Simulation summary

crystal; space group; case; theory; remark; result
CdAg2Li; Fm-3m, cubic; -; PBE; -; "density of states within about 0.2 eV of the Fermi energy 0.311 states/eV per atom; average Fermi velocity 11.55 10⁵ m/s"
SnSi2; Imma; -; rev-vdW-DF2; doubtful; density of states within about 0.2 eV of the Fermi energy 0.127 states/eV per atom
rock-salt TaC; Fm-3m; (110) surface, 9.4 Å film; RPBE; -; density of states within about 0.2 eV of the Fermi energy 0.371 states/eV per atom
Hf3Si2(100) surface; P4/mbm, tetragonal; 10.5 Å film; PBEsol; -; density of states within about 0.2 eV of the Fermi energy 0.866 states/eV per atom
Co2Fe3(0001) surface; R-3m, rhombohedral; 4.1 Å film; PBE; doubtful; "density of states within about 0.2 eV of the Fermi energy 0.711 states/eV per atom; spin polarisation near the Fermi level -53.93 %"
Ti2BC(010) surface; P2_1/m, monoclinic; 9.1 Å film; r2SCAN; -; density of states within about 0.2 eV of the Fermi energy 0.465 states/eV per atom
NiCoBaAs2(100) surface; I-4m2, tetragonal; 4.0 Å film; PBE; -; "density of states within about 0.2 eV of the Fermi energy 0.737 states/eV per atom; spin polarisation near the Fermi level -42.29 %; maximum site-projected spin moment 0.923 Bohr magnetons"
TaN; -; slab model of the (11-20) surface, about 9 Å thick; PBEsol; -; density of states within about 0.2 eV of the Fermi energy 0.502 states/eV per atom